* [1-210] symmetric tilt grain boundary with (10-11) boundary plane in hcp Ru, pulled along its normal at 0 K with the lateral lattice held, 28-site bicrystal 2.7 Å across at its narrowest with boundaries 14 Å apart, 450 eV cutoff, strain counted from the clean bicrystal's length: r2SCAN meta-GGA Ru–Ru distance across the most strained bond at the point of maximum stress 3.70 Å, largest empty-sphere radius at the maximum stress, measured to nuclear centers 2.1 Å, largest lateral relative displacement of neighbouring atom pairs at maximum stress 0.3 Å